DFT results

Within HSE06, W2Ru7Co in P3m1 (remark: doubtful) is found to have an average volume per atom of 14 A^3/atom.
Within PET-OMat-S (machine-learned potential), Mg$_{2}$Y$_{2}$Pt$_{3}$ in R-3m is found to have an average volume per atom of 21 A^3/atom.